[ωB97M-V//ωB97X-D3(BJ)] reaction MoO2I2(g) + SiH4(g) → MoO2(SiH3)I(g) + HI(g) (remark: not checked against measurements): enthalpy barrier at 298 K with respect to the free reactants on the singlet potential energy surface = 155.8 kJ/mol
[ωB97M-V/SMD//B3LYP-D4 with 12 explicit outer waters and a learned potential's vibrations] the aqueous conversion of [Cu(SO4)2]³⁻ (linear, singlet, ligand bound by 2 sulfuryl O) to [Cu(SO4)2(H2O)]³⁻ (trigonal planar, singlet, ligand bound by 2 sulfuryl O), balanced by liquid water; ligand, in any protonation state: sulfate (remark: not checked against measurements; unsure by about 10 kJ/mol): Gibbs energy change under standard-state conditions at 25 °C = 12.0 kJ/mol
[r2SCAN+rVV10] dicobalt hexacarbonyl tert-butylacetylene adsorbed on hydroxylated monoclinic ZrO2(-111), with 4.5 bridging OH per nm², adsorbed as the whole molecule, 0.75 per square nanometre (remark: at best metastable, as a reacted form is lower in r2SCAN+rVV10): minimum O-Zr distance between adsorbate O and surface Zr = 2.71 Å, shortest H-bond distance r(H···O), surface-donated = 2.00 Å, maximum adsorption-induced Co–C bond length change = -0.021 Å
[PBE0-D3(BJ)//ωB97X-D3(BJ)] gas-phase dissociative electron attachment e⁻ + Cu(acac)(PF3) → Cu(acac) + PF3⁻, acac: acetylacetonato (remark: not checked against measurements): thermochemical reaction threshold ΔE(0 K) = 1.69 eV
[PBEsol on r2SCAN geometries] VN (vanadium mononitride) in P-6m2, Ru impurity, chemical potentials bounded by the elemental phases or spontaneous vacancy formation, competing compounds not considered (remark: the same calculation in r2SCAN missed its lab check; this route is in doubt): equilibrium E_a for N-vacancy-assisted diffusion from the ground-state site, V-rich = 7.06 eV, equilibrium activation energy for diffusion by the N vacancy mechanism, relative to its most stable site (N-rich limit) = 15.33 eV
[r2SCAN+rVV10//rev-vdW-DF2] reaction MoH2Cp2* → MoH2(Cp)* + (Cp)* on Mo(110) precovered with 1.7 (Cp) per nm², slab area 1.75 × 10⁻¹⁴ cm² per cell (remark: the same calculation in rev-vdW-DF2 missed its lab check on clean surfaces' barriers; the barrier may be far too high, as the path may not begin at the reactant's lowest pose): forward activation barrier from the adsorbed reactant = 1.07 eV, apparent activation energy relative to the gas-phase reactant = -3.54 eV
[rev-vdW-DF2] transfer of one chlorine atom from SiCl3N(C(CH3)(NCH3))(CH3)* to the Si-terminated (011) face of RhSi (MnP structure, b < a < c) to leave SiCl2N(C(CH3)(NCH3))(CH3)* (remark: the saddle is mainly another motion than the bond's breaking): transition-state Si–Cl bond length for the bond being broken = 2.09 Å, ν‡ (magnitude of the imaginary frequency, fixed slab) = 89 cm-1, q_Bader(ads) at the TS = -0.37 e, zero-point energy contribution to the forward activation barrier = -0.04 eV
[LC-ωPBE-D3(BJ)/SMD//B3LYP-D4 with no outer waters] aqueous-phase ligand exchange between [Zr(C3H2O4)(OH)2(H2O)3] and C3H4O4 yielding [Zr(C3H2O4)2(H2O)4] + H2O, ligand, in any protonation state: malonate (remark: not checked against measurements, and ωB97M-V/SMD's mean absolute error on binding constants is 8.1 log units): base-10 logarithm of the equilibrium constant at 25 °C = 5.3
[optB88-vdW//rev-vdW-DF2] elementary step CH2C* + * → CHC* + H* on NiSi2(111) with Si termination (remark: the same calculation in rev-vdW-DF2 missed its lab check): forward activation barrier from the adsorbed reactant = 1.45 eV
[PBE0-D3(BJ)/SMD//B3LYP-D4 with no outer waters] the aqueous conversion of [MoO2(C6H4NO2)(OH)(H2O)] (distorted octahedral, singlet, ligand bound by 1 carboxyl O and 1 ring N) to [MoO2(C6H4NO2)(OH)] (trigonal bipyramidal, singlet, ligand bound by 1 carboxyl O and 1 ring N), balanced by liquid water; ligand, in any protonation state: picolinate (remark: not checked against measurements): Gibbs energy change under standard-state conditions at 25 °C = 5.6 kJ/mol
[ωB97M-V/SMD//B3LYP-D4] cleavage of the Si-N bond in Si(OH)3-NH2 (a Si3N4 model cluster) by aqueous F⁻, extra explicit waters: 4, etchant: 1 M, mechanism: associative, path: alternative to the lowest found (remark: this method missed its lab check; ωB97M-V's Si-N barriers are far below those from measured etch rates): Δ‡G at 25 °C (greatest increase from the reactants or any preceding local minimum) = 46.3 kJ/mol
[PBE0-D3(BJ)] gas-phase reaction CoCp(CO)2 + H2 → CoH(CO)2 + CpH (remark: not checked against measurements; a ground state's spin is unsure): reaction enthalpy at 298 K = 204.7 kJ/mol, ΔS_rxn at 298 K and 1 bar = 90 J/(mol K)
[HSE06] m-hafnium dioxide, Ni(Hf), charge 0, spin 1, about C1 symmetry, nucleus: O with 3 Hf at 2.03 to 2.16 Å, 4.5 Å from the atom with the most spin (remark: the ground state is unsure): ¹⁷O A-tensor eigenvalue of smallest magnitude = -0.04 MHz, ¹⁷O principal hyperfine coupling constant (middle by magnitude) = 0.12 MHz, ¹⁷O HFC principal value A_ii (greatest in magnitude) = -8.51 MHz, core-polarization contribution to the ¹⁷O isotropic hyperfine coupling constant = 2.29 MHz
[PBEsol + Boltzmann transport with a constant relaxation time] K (potassium metal) in Cmcm, r2SCAN-optimized geometry with lattice parameters a < b < c (remark: the same calculation in r2SCAN missed its lab check on Hall coefficients for a constant mean free path; in the main functional it relaxed into a higher symmetry): ordinary Hall coefficient R_0 at 295 K in a weak field parallel to a (negative for electron-like carriers) = -4.87 ×10⁻¹⁰ m³/C, normal Hall coefficient at 295 K (low field along b, negative for n-type conduction) = -4.86 ×10⁻¹⁰ m³/C, low-field ordinary Hall coefficient R_H at 295 K for B ∥ c = -4.79 ×10⁻¹⁰ m³/C, orientationally averaged weak-field ordinary Hall coefficient at 295 K = -4.84 ×10⁻¹⁰ m³/C
[r2SCAN] RuAl (ruthenium aluminide) in Pm-3m, unsupported (110) film with a thickness of 2.95 nm, made, slab of 14 atomic layers, ordered F adlayer (7.9 atoms/nm²) on the top surface (remark: magnetic here, unlike the bulk, perhaps spuriously; functionals differ widely on its moments): maximum magnetic moment per atomic site = 0.34 μB, lowest signed atom-resolved magnetic moment (positive along the largest moment) = -0.02 μB, net magnetic moment per 29-atom cell (sum of atomic moments) = 0.40 μB
[rev-vdW-DF2//r2SCAN+rVV10] acetic acid adsorbed on hydroxylated hexagonal La2O3(0001), with 10.0 OH per nm², coverage 0.83 per nm², intact (remark: not checked against measurements; one of several forms of this termination; the surface is metastable, as it has a lower form; at best metastable, as a reacted form is lower in r2SCAN+rVV10; a bond of the surface opens): adsorption energy (negative if bound) = -0.66 eV
[r2SCAN] ZnO (zinc(II) oxide), Sn(Zn), defect charge of +2: tin–oxygen distance for the 3 closest oxygen neighbors = 1.98 Å, k_stretch(Sn–O) for the 3 nearest O atoms = 15.9 eV/Å², distance between Sn and its 4th closest O neighbour = 1.99 Å, bond-stretching force constant k between Sn and its 4th closest O atom = 14.6 eV/Å²
[r2SCAN-D4/SMD//B3LYP-D4] the aqueous cleavage of the Si-Si bond of SiH(GeH3)(SiH3)-SiH3 (a cluster model of SiGe) by HF2⁻, 3 further explicit waters, etchant at 1 mol/L, an alternative to the lowest path found, direct path with no adduct (remark: this method missed its lab check): Δ‡G at 25 °C (greatest increase from the reactants or any preceding local minimum) = 132.4 kJ/mol
[HSE06//r2SCAN+rVV10] a single Au adatom on bare GaN(10-10) (remark: the same calculation in r2SCAN+rVV10 missed its lab check on barriers): lowest hopping diffusion barrier = 0.421 eV, activation energy for adatom hopping in the second easiest direction = 0.641 eV
[HSE06] wurtzite beryllia in P6_3mc, V(O)–V(O) pair, most stable configuration of each charge state (remark: not checked against measurements): algebraically smallest eigenvalue of P_ij, the elastic dipole tensor, in the +2 charge state with E_F at the valence-band edge (positive if the crystal expands) = 0.8 eV, intermediate principal value of the elastic dipole tensor (positive = expansive) for charge state +2, Fermi level at the VBM = 2.0 eV, largest elastic dipole eigenvalue at charge +2, Fermi energy at the valence-band maximum (positive if the lattice expands) = 11.4 eV
[r2SCAN] an interstitial N2 molecule in amorphous Ga-Zn oxide (Ga:Zn = 2:1), at a site beside a void where it rests at charge 0 as an N2 molecule, with N bonded to no metal, and N bonded to no metal, Fermi level at the conduction band minimum, against N2 gas (remark: a learned potential made the glass; not checked against measurements; without dispersion; one site in one model): E_f (q = 0) = 0.22 eV
[transition-state theory on ωB97M-V//r2SCAN+rVV10] amorphous Al2O3 with 7.2 OH/nm², reaction O-H* + Mo(NtBu)2(NMe2)2 → O-Mo(NtBu)2(NMe2)* + HNMe2 (Mo(NtBu)2(NMe2)2 = bis(tert-butylimido)bis(dimethylamido)molybdenum) at a full inhibitor layer of (dimethylamino)trimethylsilane (bound by SiMe3(NMe2) + H* → SiC3H9* + C2H7N; 2.7 per nm²), less one molecule per cell,, surface cell area 1.11 nm², p = 10 Pa (remark: not checked against measurements; from a constrained structure, not a true saddle; one patch of a glass that a learned potential made; the slab has a lower form; the true top may be higher; with estimated vibrations): decadic logarithm of the reaction probability per incident molecule at 250 °C = -5.2
[r2SCAN] Au (gold) in Fm-3m, free-standing wire, 1.32 nm across and running along [100],, 32 atoms in one repeat length: g(E_F), electronic density of states per atom at the Fermi level = 0.325 states/(eV atom)
[HSE06 on r2SCAN geometries] reduced-density amorphous InGaZnO4 (ρ = 4.75 g cm⁻³), O atom (bonded to 1 In, 1 Ga and 1 Zn; 2.71 Å from the defect) at an O vacancy (charge +2; the missing O was bonded to 1 In, 1 Ga and 1 Zn; nearest metals Zn at 2.3 Å, In at 3.3 Å, Ga at 3.3 Å and In at 3.6 Å) (remark: such values missed their lab check; a learned potential made the glass): ¹⁷O C_Q = 5.16 MHz